tetragonal La2Ru3RhSi4 in #115 was studied in r2SCAN, where its Im ε_inter at ħω = 3 eV equals 10 and its Im ε_inter at ħω = 5 eV equals 9.8. Within r2SCAN, monoclinic Sr3Zn3Si in #12 is found to have an Im ε_inter at ħω = 3 eV of 10 and an Im ε_inter at ħω = 5 eV of 4.3. cubic Ca4Rh3H12 in #229 was studied in r2SCAN, where its Im ε_inter at ħω = 0.5 eV equals 29, its Im ε_inter at ħω = 0.75 eV equals 6.6, its Im ε_inter at ħω = 1 eV equals 2.6, its Im ε_inter at ħω = 1.25 eV equals 1.4, its Im ε_inter at ħω = 1.5 eV equals 1.5 and its Im ε_inter at ħω = 2 eV equals 0.56. Within r2SCAN, tetragonal Rh5Zn4Ge in #123 is found to have an Im ε_inter at ħω = 3 eV of 12 and an Im ε_inter at ħω = 5 eV of 5.2. Within r2SCAN, orthorhombic Ag5GaAl2 in #55 is found to have an Im ε_inter at ħω = 3 eV of 7.4 and an Im ε_inter at ħω = 5 eV of 4.0. Within r2SCAN, Y4Ru2Rh in R-3m is found to have an Im ε_inter at ħω = 3 eV of 12 and an Im ε_inter at ħω = 5 eV of 10. hexagonal Sc2TaB6 in #191 was studied in r2SCAN, where its Im ε_inter at ħω = 0.5 eV equals 8.3, its Im ε_inter at ħω = 0.75 eV equals 5.3, its Im ε_inter at ħω = 1 eV equals 6.8, its Im ε_inter at ħω = 1.25 eV equals 11, its Im ε_inter at ħω = 1.5 eV equals 15 and its Im ε_inter at ħω = 2 eV equals 16. monoclinic BaMg9Ag3 in #12 was studied in r2SCAN, where its Im ε_inter at ħω = 0.5 eV equals 133, its Im ε_inter at ħω = 0.75 eV equals 68, its Im ε_inter at ħω = 1 eV equals 41, its Im ε_inter at ħω = 1.25 eV equals 28, its Im ε_inter at ħω = 1.5 eV equals 21 and its Im ε_inter at ħω = 2 eV equals 15. tetragonal PdInGa5 in #123 was studied in r2SCAN, where its Im ε_inter at ħω = 3 eV equals 7.0 and its Im ε_inter at ħω = 5 eV equals 3.2. orthorhombic Na2TeCl5 in #63 was studied in r2SCAN+rVV10, where its Im ε_inter at ħω = 3 eV equals 0.03 and its Im ε_inter at ħω = 5 eV equals 3.5. Within r2SCAN, tetragonal MgTi2Ga2 in #127 is found to have an Im ε_inter at ħω = 3 eV of 11 and an Im ε_inter at ħω = 5 eV of 11. Within r2SCAN, cubic CuTi4S8 in #216 is found to have an Im ε_inter at ħω = 0.5 eV of 4.7, an Im ε_inter at ħω = 0.75 eV of 5.5, an Im ε_inter at ħω = 1 eV of 8.2, an Im ε_inter at ħω = 1.25 eV of 10, an Im ε_inter at ħω = 1.5 eV of 12 and an Im ε_inter at ħω = 2 eV of 7.9. orthorhombic Ti3C in #71 was studied in r2SCAN, where its Im ε_inter at ħω = 3 eV equals 13 and its Im ε_inter at ħω = 5 eV equals 9.3. Within r2SCAN, Ni7ZnSb2As2 in I4/mmm is found to have an Im ε_inter at ħω = 0.5 eV of 110, an Im ε_inter at ħω = 0.75 eV of 63, an Im ε_inter at ħω = 1 eV of 56, an Im ε_inter at ħω = 1.25 eV of 36, an Im ε_inter at ħω = 1.5 eV of 30 and an Im ε_inter at ħω = 2 eV of 17. tetragonal Ta5Ir4Au in #123 was studied in r2SCAN, where its Im ε_inter at ħω = 0.5 eV equals 77, its Im ε_inter at ħω = 0.75 eV equals 32, its Im ε_inter at ħω = 1 eV equals 23, its Im ε_inter at ħω = 1.25 eV equals 16, its Im ε_inter at ħω = 1.5 eV equals 11 and its Im ε_inter at ħω = 2 eV equals 14. ScRuIr2B in P4/mmm was studied in r2SCAN, where its Im ε_inter at ħω = 3 eV equals 28 and its Im ε_inter at ħω = 5 eV equals 11. monoclinic LaNiAu in #12 was studied in r2SCAN, where its Im ε_inter at ħω = 0.5 eV equals 58, its Im ε_inter at ħω = 0.75 eV equals 40, its Im ε_inter at ħω = 1 eV equals 31, its Im ε_inter at ħω = 1.25 eV equals 29, its Im ε_inter at ħω = 1.5 eV equals 24 and its Im ε_inter at ħω = 2 eV equals 19. MgNi5Zn4 in P4/mmm was studied in r2SCAN, where its Im ε_inter at ħω = 3 eV equals 6.2 and its Im ε_inter at ħω = 5 eV equals 6.2. monoclinic Ba6NiPt2 in #12 was studied in r2SCAN+rVV10, where its Im ε_inter at ħω = 0.5 eV equals 36, its Im ε_inter at ħω = 0.75 eV equals 22, its Im ε_inter at ħω = 1 eV equals 17, its Im ε_inter at ħω = 1.25 eV equals 13, its Im ε_inter at ħω = 1.5 eV equals 13 and its Im ε_inter at ħω = 2 eV equals 8.0. Within r2SCAN, Ca2Mg2Cu in Ibam is found to have an Im ε_inter at ħω = 0.5 eV of 100, an Im ε_inter at ħω = 0.75 eV of 61, an Im ε_inter at ħω = 1 eV of 39, an Im ε_inter at ħω = 1.25 eV of 20, an Im ε_inter at ħω = 1.5 eV of 16 and an Im ε_inter at ħω = 2 eV of 7.2. Within r2SCAN, VWCr2 in Fm-3m is found to have an Im ε_inter at ħω = 3 eV of 28 and an Im ε_inter at ħω = 5 eV of 16. Within r2SCAN, tetragonal Zr2RhAu3 in #99 is found to have an Im ε_inter at ħω = 3 eV of 20 and an Im ε_inter at ħω = 5 eV of 11. Within r2SCAN, orthorhombic ScCuB in #63 is found to have an Im ε_inter at ħω = 3 eV of 16 and an Im ε_inter at ħω = 5 eV of 8.3. Within r2SCAN, cubic CaAg6O8 in #225 is found to have an Im ε_inter at ħω = 3 eV of 9.6 and an Im ε_inter at ħω = 5 eV of 1.1. Within r2SCAN, hexagonal Ta2MoB6 in #191 is found to have an Im ε_inter at ħω = 0.5 eV of 191, an Im ε_inter at ħω = 0.75 eV of 117, an Im ε_inter at ħω = 1 eV of 49, an Im ε_inter at ħω = 1.25 eV of 29, an Im ε_inter at ħω = 1.5 eV of 21 and an Im ε_inter at ħω = 2 eV of 20. Hf3C2S in P63/mmc was studied in r2SCAN, where its Im ε_inter at ħω = 0.5 eV equals 43, its Im ε_inter at ħω = 0.75 eV equals 44, its Im ε_inter at ħω = 1 eV equals 31, its Im ε_inter at ħω = 1.25 eV equals 22, its Im ε_inter at ħω = 1.5 eV equals 21 and its Im ε_inter at ħω = 2 eV equals 16. Within r2SCAN, Sr2Au4Ge3Si in P-4m2 is found to have an Im ε_inter at ħω = 0.5 eV of 53, an Im ε_inter at ħω = 0.75 eV of 39, an Im ε_inter at ħω = 1 eV of 26, an Im ε_inter at ħω = 1.25 eV of 20, an Im ε_inter at ħω = 1.5 eV of 17 and an Im ε_inter at ħω = 2 eV of 12. Within r2SCAN, monoclinic PdPtSi2 in #11 is found to have an Im ε_inter at ħω = 0.5 eV of 34, an Im ε_inter at ħω = 0.75 eV of 21, an Im ε_inter at ħω = 1 eV of 14, an Im ε_inter at ħω = 1.25 eV of 12, an Im ε_inter at ħω = 1.5 eV of 13 and an Im ε_inter at ħω = 2 eV of 15. cubic MgTiPtZn in #216 was studied in r2SCAN, where its Im ε_inter at ħω = 0.5 eV equals 4.2, its Im ε_inter at ħω = 0.75 eV equals 31, its Im ε_inter at ħω = 1 eV equals 34, its Im ε_inter at ħω = 1.25 eV equals 57, its Im ε_inter at ħω = 1.5 eV equals 36 and its Im ε_inter at ħω = 2 eV equals 16. Within r2SCAN, orthorhombic ScZrAl2 in #65 is found to have an Im ε_inter at ħω = 0.5 eV of 44, an Im ε_inter at ħω = 0.75 eV of 41, an Im ε_inter at ħω = 1 eV of 30, an Im ε_inter at ħω = 1.25 eV of 25, an Im ε_inter at ħω = 1.5 eV of 22 and an Im ε_inter at ħω = 2 eV of 18. Within r2SCAN, MgZrCu2 in P63/mmc is found to have an Im ε_inter at ħω = 3 eV of 11 and an Im ε_inter at ħω = 5 eV of 11. Within r2SCAN+rVV10, monoclinic YTe2 in #12 is found to have an Im ε_inter at ħω = 0.5 eV of 6.1, an Im ε_inter at ħω = 0.75 eV of 5.1, an Im ε_inter at ħω = 1 eV of 5.1, an Im ε_inter at ħω = 1.25 eV of 5.3, an Im ε_inter at ħω = 1.5 eV of 5.9 and an Im ε_inter at ħω = 2 eV of 9.3.